First-principles data

amorphous HfO2 capacitor with TiN(001) electrodes and 5.2 excess O atoms per nm², Hf atom (bonded to 6 O at 2.06 to 2.33 Å and 1 N at 2.44 Å; 3.4 Å from the defect's centre; 3.4 Å into the amorphous HfO2 from the electrode's outer plane) at C on O's site (in the electrode's outer plane) in a stack by LAK ΔSCF on r²SCAN geometries (remark: atoms' shifts narrowly missed their lab check; one small model of the interface; the stack has a lower, rebuilt form; includes a wider rearrangement of the stack; atoms move off their sites; the oxide's binding energies are probably too high) -> difference of the Hf 4f binding energy from that of gaseous HfF4 (the solid's counted from the Fermi level, and the gas's from the vacuum level) -8.14 eV